- YRh4Zn8 [I4/mmm]: r2SCAN cell volume per atom 15.3 Å³ per atom
- Hf3TaN [#221]: r2SCAN cell volume per atom 17.5 Å³ per atom
- La2Zn3InAl4 [#115]: r2SCAN cell volume per atom 20.8 Å³ per atom
- WNi12Ga3 [P4/mmm]: r2SCAN cell volume per atom 11.2 Å³ per atom
- MnCo5Al4 [#123]: r2SCAN cell volume per atom 11.4 Å³ per atom
- Rb2Cu3CoF12 [#12]: r2SCAN+U cell volume per atom 14.6 Å³ per atom
- La2PtCu5 [Cmcm]: r2SCAN cell volume per atom 18.4 Å³ per atom
- Rb2TiBr5Cl [#107]: r2SCAN+rVV10 cell volume per atom 30.5 Å³ per atom
- NiPd2 [#71]: r2SCAN cell volume per atom 13.7 Å³ per atom
- HfNiZn2 [#63]: r2SCAN cell volume per atom 15.0 Å³ per atom
- RbTlCeF6 [#102]: r2SCAN cell volume per atom 23.1 Å³ per atom
- SrYAl3O7 [#35]: r2SCAN cell volume per atom 12.9 Å³ per atom
- CaNdInBr6 [P-31c]: r2SCAN+rVV10 cell volume per atom 36.4 Å³ per atom
- Sr2GdCu2GaO7 [#46]: r2SCAN+U cell volume per atom 13.1 Å³ per atom
- Mg3Ni4Ge4 [#71]: r2SCAN cell volume per atom 14.8 Å³ per atom
- Sr6RhAg2 [P21/c]: r2SCAN cell volume per atom 38.5 Å³ per atom